{"formula": "Ca3Mg3La4", "sg": "P2/m", "xc": "r²SCAN", "remark": "doubtful: the cell and its end members may not have kept one structure", "energy of mixing from Ca3La2 and Mg3La2 in the R-3m structure [meV/atom]": -64.36}